ordered In0.25Al0.75As in R3m, Sn(As) defect (site 4 of 4), doped with 6.25% tin / DFT (r2SCAN) (remark: doubtful: the moment doesn't fit the electron count, so bands are partly filled on this k-mesh) / theoretical maximum bandgap in the neighbourhood of the Fermi energy 0.218 eV / theoretical energy gap between occupied and unoccupied states 0.000 eV
AsLi2NbO6 in R3, W(Nb) defect, 1 out of 4 / DFT (PBE) (remark: doubtful: the moment doesn't fit the electron count, so bands are partly filled on this k-mesh) / total spin magnetic moment of the cell 0.852 μB / highest spin moment of any atom 0.185 μB
(10-10)-oriented CdPbTe2 surface in R-3m, 3.9 Å thick / DFT (PBE) / average nearest-neighbor distance ⟨dNN⟩ 2.858 angstrom / distance between the top and bottom atomic planes of the slab 3.892 angstrom / smallest interatomic separation 2.666 angstrom
ordered CsSn0.5Ge0.5Br1.5Cl1.5 in Pmmm / DFT (r2SCAN) (remark: doubtful: it includes the strain energy of another functional's geometry) / mixing energy relative to Cs2SnGeBr6 and Cs2SnGeCl6 in the P4/mmm structure -2.829 meV atom⁻¹
Hf3SSe2Te3 in Cm / PBE+D3(BJ) / atomic volume 26 Å^3/atom
(100)-oriented ε-dititanium nitride surface in P42/mnm, 12.4 Å thick / DFT (PBEsol) / mean density of states in a window of roughly ±0.2 eV centred on EF 0.884 states/eV per atom
As2PbSi in R3m / PET-OMat-S+D3(BJ) (machine-learned potential) (remark: without LO-TO splitting) / highest-frequency Γ mode without LO–TO splitting 425 cm-1
In2AlP3 in P-3m1, neutral In-on-P antisite (next to 6 In), 24-atom cell, from the pure elements / PET-MAD-S 1.6 (machine-learned potential) / E_form 1.0 eV
red zinc diphosphide / DFT (PBEsol) / formation energy from the elements -0.2 eV per atom [measured: formation enthalpy -101.7 kJ/mol (tetragonal, 298 K)]
KNi2Se2 in I4/mmm, Mn(Ni) defect, 1 out of 10 / DFT (PBEsol) / mean density of states in a window of roughly ±0.4 eV centred on EF 1.009 states/eV per atom / spin polarisation near the Fermi level 10.20 % / total spin magnetic moment of the cell 2.672 μB / highest spin moment of any atom 2.990 μB
(100)-oriented MnP-type nickel monosilicide surface, 7.8 Å thick / DFT (PBE) / surface energy 2.1 J/m²
(11-20)-oriented LuO3Y surface in P-3m1, 3.6 Å thick / DFT (PBE) / average nearest-neighbor distance ⟨dNN⟩ 2.094 angstrom / distance between the top and bottom atomic planes of the slab 2.064 angstrom / smallest interatomic separation 2.048 angstrom
Ti2GeSi3 in C2, (100) surface, 8.5 Å film / DFT (PBE) / work function 4.2 eV
ordered BiSbSe0.5S0.5Te2, 2D slab / DFT (r2SCAN) / reciprocal of the direction-averaged inverse hole effective mass 0.476 m_0 / mixing enthalpy ΔH_mix with respect to BiSbSeTe2 and BiSbSTe2 in the same 2D structure 1.995 meV atom⁻¹
(11-20)-oriented PbSe2Ta surface in P-6m2, 5.2 Å thick / DFT (r2SCAN) / work function 4.5 eV
(111)-oriented vacancy-ordered double perovskite cesium tin(IV) iodide surface, 20.9 Å thick / DFT (PBE) / average nearest-neighbor distance ⟨dNN⟩ 3.189 angstrom / distance between the top and bottom atomic planes of the slab 17.30 angstrom / smallest interatomic separation 2.898 angstrom
(010)-oriented ordered ZrSi0.5Ge0.5 surface in Pmn21, 7.0 Å thick / optB88-vdW (remark: doubtful: it includes the strain energy of another functional's geometry) / surface energy 2.1 J/m²
InSb3Se2Te4 in P1 / PBE+D3(BJ) / cell parameter a 4.199 angstrom / b 7.200 angstrom / unit-cell edge length c 10.10 angstrom
TaNbCN in R3m, neutral O interstitial, 28-atom cell / vdW-DF / mean density of states in a window of roughly ±0.4 eV centred on EF 0.302 states/eV per atom
orthorhombic ZnSiN2 in Pna21, (100) surface, 10.5 Å film / DFT-LDA / theoretical Eg^dir 2.190 eV
dihafnium silicide, (101)-oriented slab, thickness ≈ 10 Å, Ge substituted for the outermost Si / DFT (r2SCAN) / mean density of states in a window of roughly ±0.2 eV centred on EF 0.526 states/eV per atom
TlGaPAs in R3m, (11-20) surface, 4.1 Å film / DFT (PBEsol) / ionization potential 5.2 eV
MoS4Se2W2 in Cm, 2D slab, layer number N = 1 / DFT (PBE) / theoretical band gap 1.8 eV
MgSiO3 in C2/m, (100) surface, 10.3 Å film / DFT-LDA (remark: doubtful: it includes the strain energy of another functional's geometry) / surface energy 1.7 J/m²
(001)-oriented cobalt aluminide surface in C2/m, 15.5 Å thick / DFT (r2SCAN) / mean density of states in a window of roughly ±0.2 eV centred on EF 0.551 states/eV per atom / spin polarisation near the Fermi level -22.07 % / highest spin moment of any atom 1.449 μB
NiPd3 in Pm-3m / DFT (PBE) (remark: doubtful) / magnetic moment 0.4 μ_B/atom
Co2Fe3, (0001)-oriented slab, roughly 8 Å in thickness, a {111} face of the cubic parent, outermost cobalt substituted with nickel / DFT (PBE) / work function 4.4 eV
(100)-oriented ferrous chloride surface in P42/mnm, 11.9 Å thick / DFT-LDA (remark: not the ground state) / theoretical band gap 0.0 eV
NbSiAs in P4/nmm, (100) surface, 5.2 Å film / DFT (PBEsol) / mean density of states in a window of roughly ±0.2 eV centred on EF 0.825 states/eV per atom
ordered Ta0.5Nb0.5N in Imm2 / PET-MAD-S 1.6 (machine-learned potential) / formation energy from the elements -1.4 eV per atom
W2Mo2S5Se3, I substituting for Se (site 2 of 3) in a sheet, 16.7% I / DFT-LDA (remark: doubtful) / CBM depth below vacuum 4.0 eV
AlGaInN3 in P3m1 / PET-OMat-S (machine-learned potential) / formation energy from the elements -0.6 eV per atom